Computed values

Formula	Space group	System	Method	Volume [Å³/atom]
VTaLi2O6	R3	-	PBE	10.3
NiRu3Si4	Pm	under biaxial strain of -1.2% in the (100) plane	PET-OMat-S (machine-learned potential)	13.1